Simulation summary

- MnCo3Te2Se2 (space group Cmm2): PBEsol bulk modulus K 61 GPa
- ZrPd7Pt (space group Imm2): PET-OMat-S (machine-learned potential) bulk modulus K 170 GPa
- Mg2FeCu3 (space group R-3m): EAM (force field) (remark: not the ground state) bulk modulus K 110 GPa
- La2FeIr4Si3 (space group P-4m2): PET-OMat-S (machine-learned potential) (remark: not the ground state) bulk modulus K 151 GPa
- CsAgCdTe2 (space group I-4m2): PBEsol bulk modulus K 24 GPa
- RuGa (space group Immm): PET-MAD-S 1.6 (machine-learned potential) bulk modulus K 182 GPa
- Heusler Co2MnGa (space group Fm-3m): r2SCAN bulk modulus K 185 GPa
- hcp Al (space group P63/mmc): r2SCAN bulk modulus K 89 GPa [measured: Al (Fm-3m): bulk modulus 70 GPa (typical value)]